Simulation summary

Crystal & Symmetry & Case & Functional & Remark & Result \\
\hline
Ba$_3$Sc$_2$O$_7$ & I4/mmm, No. 139 & - & DFT (r2SCAN) & - & distance between the nearest scandium and oxygen atoms 2.09 Å; distance between the nearest barium and oxygen atoms 2.65 Å \\
TlAgZnF$_6$ & P-31c, No. 163 & - & DFT (r2SCAN) & - & square root of the c-axis mean-square displacement (MSD) of Tl at 298 K 0.177 Å; rms displacement of Tl perpendicular to c at 298 K 0.116 Å; square root of the c-axis mean-square displacement (MSD) of Ag at 298 K 0.136 Å; rms displacement of Ag perpendicular to c at 298 K 0.144 Å; square root of the c-axis mean-square displacement (MSD) of Zn at 298 K 0.158 Å; rms displacement of Zn perpendicular to c at 298 K 0.119 Å \\
NiSc$_2$SnO$_6$ & R3, No. 146 & - & r²SCAN+U and HSE06 & - & static dielectric constant 13.6 \\
BaGaON & Pca2$_1$, No. 29 & - & DFT (r2SCAN) & signs depend on the cell's orientation & piezoelectric coefficient d$_{15}$ 9.7 pC/N; piezoelectric coefficient d$_{24}$ 8.0 pC/N; piezoelectric coefficient d$_{31}$ 0.6 pC/N; piezoelectric coefficient d$_{32}$ 2.9 pC/N; piezoelectric coefficient d$_{33}$ -2.0 pC/N \\
filled skutterudite CeFe4P12 & Im-3, cubic & - & DFT (r2SCAN) & - & distance between the nearest iron and phosphorus atoms 2.23 Å; distance between the nearest cerium and phosphorus atoms 2.97 Å \\
Pd$_5$Cu$_5$B$_2$ & F-43m, No. 216 & - & DFT (r2SCAN) & - & 1D u$_{rms}$(Pd) at 0 K 0.036 Å; 1D u$_{rms}$(Cu) at 0 K 0.044 Å; 1D u$_{rms}$(B) at 0 K 0.065 Å \\
CdZrF$_6$ & Fm-3m, No. 225 & holes & HSE06 + SOC & - & maximum power factor per unit relaxation time (PF/τ) at 300 K 56 ×10¹⁰ W/(m K² s); maximum power factor per unit relaxation time (PF/τ) at 600 K 93 ×10¹⁰ W/(m K² s); maximum power factor per unit relaxation time (PF/τ) at 900 K 110 ×10¹⁰ W/(m K² s) \\
TbSF & P4/nmm, No. 129 & holes & hybrid DFT (HSE06) & - & Seebeck coefficient at 900 K and a carrier concentration of 1e+18 cm⁻³ 701 uV/K; Seebeck coefficient at 900 K and a carrier concentration of 1e+19 cm⁻³ 503 uV/K; Seebeck coefficient at 900 K and a carrier concentration of 1e+20 cm⁻³ 307 uV/K; Seebeck coefficient at 900 K and a carrier concentration of 1e+21 cm⁻³ 134 uV/K \\